First-principles data

When Pd12CuAu6 intermetallic in R-3, No. 148 is calculated with r2SCAN meta-GGA, the plasma energy ħω_p is 3.97 eV, the root mean square (RMS) electron velocity on the Fermi surface is 3.69 ×10⁵ m/s, the ρ_0λ product is 15.4 ×10⁻¹⁶ Ω m², the ω_p,min is 3.46 eV, the maximum plasma frequency is 4.83 eV and the ρ × λ (best axis) is 10.9 ×10⁻¹⁶ Ω m².